PBE gives Ta2O5 in Cmmm (+2% uniaxial strain along [010], other dimensions held) a mean distance to the nearest neighbour of 1.961 Å, a shortest distance from O to its first shell of neighbours of 1.936 Å and a longest distance from O to its first shell of neighbours of 2.278 Å.
PBEsol predicts that CdHgSeTe in R3m (in the unit cell of MgHgSeTe) has a mean distance to the nearest neighbour of 2.691 Å and a mean distance from the Cd site to its 4 nearest neighbours of 2.733 Å.
PBEsol predicts that HfSi4C5 in P3m1 (on the lattice of TiSi4C5) has a mean distance to the nearest neighbour of 1.884 Å and a mean distance from the Hf site to its 4 nearest neighbours of 2.072 Å.
PBE predicts that TiCrCN in R3m (in the unit cell of TiMoCN) has a mean distance to the nearest neighbour of 2.098 Å and a mean distance from the Cr site to its 6 nearest neighbours of 2.153 Å.
r2SCAN predicts that InAlSb2 in Amm2 (+1.5% shear strain between [100] and [010]) has a mean distance to the nearest neighbour of 2.859 Å, a shortest distance from In to its first shell of neighbours of 2.875 Å and a longest distance from In to its first shell of neighbours of 3.298 Å.
r2SCAN gives InCu2 in P-3m1 (on the lattice of AgCu2) a mean distance to the nearest neighbour of 2.542 Å and a mean distance from the In site to its 12 nearest neighbours of 2.731 Å.
PBEsol gives the Lu-Y-Cu compound LuYCu6 in R-3m (in the unit cell of LuYAg6) a mean distance to the nearest neighbour of 2.789 Å and a mean distance from the Cu site to its first shell of neighbours of 3.002 Å.
PBEsol gives Sn2GePb in Pmm2 (+1.2% shear strain between [010] and [001]) a mean distance to the nearest neighbour of 2.738 Å, a shortest distance from Sn to its first shell of neighbours of 2.696 Å and a longest distance from Sn to its first shell of neighbours of 2.875 Å.
PBEsol gives Ga2AsSb in R3m (on the lattice of Al2AsSb) a mean distance to the nearest neighbour of 2.525 Å and a mean distance from the Ga site to its 4 nearest neighbours of 2.565 Å.
PBEsol gives a two-dimensional structure of VSe2 (vanadium selenide) (uniaxial strain of +1% parallel to the shortest primitive vector) (remark: not the ground state) a mean distance to the nearest neighbour of 2.461 Å, a height between the outermost atoms of 3.157 Å, a shortest distance from V to its first shell of neighbours of 2.461 Å, a longest distance from V to its first shell of neighbours of 2.467 Å and a transverse strain in the plane of -0.133 %.
PBEsol gives the Cu-Co compound CuCo in R-3m (in the unit cell of RhCo) a mean distance to the nearest neighbour of 2.568 Å and a mean distance from the Cu site to its 12 nearest neighbours of 2.586 Å.
PBEsol gives HfZrNbN3 (hafnium zirconium niobium nitride) in Imm2 (+2% strain along the [100] axis, no transverse cell relaxation) a mean distance to the nearest neighbour of 2.224 Å, a shortest distance from Hf to its first shell of neighbours of 2.210 Å and a longest distance from Hf to its first shell of neighbours of 2.229 Å.
PBE predicts that TaMoN (tantalum molybdenum nitride) in P4/nmm (+1.6% strain along the [100] axis, no transverse cell relaxation) has a mean distance to the nearest neighbour of 2.199 Å, a shortest distance from N to its first shell of neighbours of 2.185 Å and a longest distance from N to its first shell of neighbours of 2.274 Å.
PBEsol gives the Mo-W compound MoW2 in I4/mmm (in the unit cell of NbW2) a mean distance to the nearest neighbour of 2.761 Å and a mean distance from the Mo site to its 8 nearest neighbours of 2.761 Å.
PBEsol predicts that a two-dimensional structure of SnPtTe4 (tin platinum telluride) has a mean distance to the nearest neighbour of 2.722 Å, a height between the outermost atoms of 3.305 Å, a lattice constant a of 3.978 Å, a lattice constant b of 6.985 Å and a mean distance from the Te site to its 3 nearest neighbours of 2.805 Å.
PBE+D3(BJ) predicts that InS in C2/m (on the lattice of InSe) has a mean distance to the nearest neighbour of 2.585 Å and a mean distance from the S site to its 3 nearest neighbours of 2.614 Å.
PBEsol predicts that BaSrZr2O6 (barium strontium zirconium oxide) in Fm-3m (in the unit cell of BaSrTi2O6) has a mean distance to the nearest neighbour of 2.132 Å and a mean distance from the Zr site to its 6 nearest neighbours of 1.969 Å.
PBE gives Zn2SeTe in P-6m2 (in the unit cell of Mn2SeTe) a mean distance to the nearest neighbour of 2.742 Å and a mean distance from the Zn site to its 7 nearest neighbours of 2.801 Å.
PBE gives a sheet of InSbSeTe2 a mean distance to the nearest neighbour of 2.885 Å, a height between the outermost atoms of 6.936 Å, a lattice constant a of 4.195 Å, a lattice constant b of 7.352 Å and a mean distance from the In site to its 6 nearest neighbours of 2.930 Å.
r2SCAN gives TaNbRu6 in P4/mmm (+2.4% shear strain between [001] and [110]) a mean distance to the nearest neighbour of 2.717 Å, a shortest distance from Nb to its first shell of neighbours of 2.718 Å and a longest distance from Nb to its first shell of neighbours of 2.765 Å.
PBEsol predicts that InOF in Fddd (sheared by +2.25% between the [100] and [010] axes) has a mean distance to the nearest neighbour of 2.141 Å, a shortest distance from F to its first shell of neighbours of 2.132 Å and a longest distance from F to its first shell of neighbours of 2.143 Å.
PBEsol gives a two-dimensional structure of MnTe (manganese telluride) a mean distance to the nearest neighbour of 2.533 Å, a height between the outermost atoms of 3.511 Å, a lattice constant a of 3.652 Å and a mean distance from the Mn site to its 8 nearest neighbours of 2.558 Å.
PBE predicts that WO3 in Pm-3m (-3% uniaxial strain along [110], other dimensions held) has a mean distance to the nearest neighbour of 1.892 Å, a shortest distance from O to its first shell of neighbours of 1.885 Å and a longest distance from O to its first shell of neighbours of 1.914 Å.
PBEsol gives V2STe2 in P-6m2 (sheared by +5.4% between the [1-100] and [11-20] axes) a mean distance to the nearest neighbour of 2.473 Å, a shortest distance from S to its first shell of neighbours of 2.163 Å and a longest distance from S to its first shell of neighbours of 2.174 Å.
PBEsol gives Ga3AlO6 (gallium aluminum oxide) in Cm (+3% strain along the [001] axis, no transverse cell relaxation) a mean distance to the nearest neighbour of 1.853 Å, a shortest distance from Ga to its first shell of neighbours of 1.835 Å and a longest distance from Ga to its first shell of neighbours of 2.119 Å.
PBE gives a two-dimensional structure of Ga6SSe2Te6 a mean distance to the nearest neighbour of 2.663 Å, a height between the outermost atoms of 6.669 Å, a lattice constant a of 6.726 Å and a mean distance from the Ga site to its 6 nearest neighbours of 2.804 Å.
PBEsol predicts that Ti8Si5Ge3 in P2/m (+3% strain along the [001] axis, no transverse cell relaxation) has a mean distance to the nearest neighbour of 2.643 Å, a shortest distance from Si to its first shell of neighbours of 2.609 Å and a longest distance from Si to its first shell of neighbours of 3.057 Å.
PBE+D3(BJ) predicts that Sb2SSeI2 in Pmn2_1 (+2.4% strain along the [010] axis, no transverse cell relaxation) has a mean distance to the nearest neighbour of 2.762 Å, a shortest distance from S to its first shell of neighbours of 2.505 Å and a longest distance from S to its first shell of neighbours of 2.703 Å.
rev-vdW-DF2 gives GaGe2SbTe5 in P3m1 (in the unit cell of ScGe2SbTe5) a mean distance to the nearest neighbour of 2.939 Å and a mean distance from the Ga site to its 6 nearest neighbours of 2.957 Å.
r2SCAN predicts that Ru2GeSi in P4/mmm (+2% (110) biaxial strain, out-of-plane dimension fixed) has a mean distance to the nearest neighbour of 2.567 Å, a shortest distance from Ru to its first shell of neighbours of 2.549 Å and a longest distance from Ru to its first shell of neighbours of 3.159 Å.
r²SCAN+D3(BJ) gives AlB5N6 in P-62m (+3% strain along the [1-100] axis, no transverse cell relaxation) a mean distance to the nearest neighbour of 1.493 Å, a shortest distance from B to its first shell of neighbours of 1.423 Å and a longest distance from B to its first shell of neighbours of 1.538 Å.
PBEsol gives a two-dimensional structure of GeS (strained +2.4% along both in-plane axes) a mean distance to the nearest neighbour of 2.368 Å, a height between the outermost atoms of 2.411 Å, a shortest distance from S to its first shell of neighbours of 2.368 Å and a longest distance from S to its first shell of neighbours of 2.529 Å.